Computed values

Cu substituting for Si at the Σ5 (001) twist grain boundary in diamond-cubic Si, charge 0, one solute atom per 1.48 nm² by DD-PBE0 (remark: not checked against measurements) → energy change on moving the solute from a substitutional site in bulk Si to the most stable segregation site -1.10 eV